Computed values

Formula; Space group; Theory; Result
tetragonal Rb2SeI2Cl4; I4/m, #87; r²SCAN; r2SCAN gap without the coupling 1.63 eV
orthorhombic In2PtYb; Cmcm, #63; r²SCAN; "unscreened plasma energy of free electrons 4.01 eV; least unscreened plasma energy over polarisations 3.67 eV; lowest plasmon 12.12 eV; plasmonic quality −ε1/ε2 at 633 nm 0.20; sunlight absorbed by an opaque piece 40 %; daylight through a 10 nm film 27 %"
rhombohedral NaBrF6; R-3, #148; HSE; theoretical band gap 5.4 eV
La2Rh2Au; P4/mbm; r²SCAN; "colour CIELAB (L*) 79; colour CIELAB (a*) 0.00; colour CIELAB (b*) 3; colour CIELAB (C*) 3"
orthorhombic Hf2LaLiN4; Cmcm, #63; r²SCAN; r2SCAN gap without the coupling 0.40 eV
orthorhombic Sn2InSbSe5; Cmc21, #36; HSE; theoretical band gap 1.2 eV
rhombohedral Pd4As3Se5; R3, #146; r²SCAN; "states at the Fermi level per eV per atom of its element (Pd 4d) 0.46; states at the Fermi level per eV per atom of its element (As 4s) 0.093; states at the Fermi level per eV per atom of its element (As 4p) 0.28; states at the Fermi level per eV per atom of its element (Se 4p) 0.41"
monoclinic ZnBiBaF7; P21/c, #14; r2SCAN + SOC; "valence spin splitting 0.00 meV; valence spin splitting coefficient α 0.00 eV Å; conduction spin splitting 0.00 meV; conduction spin splitting coefficient α 0.00 eV Å"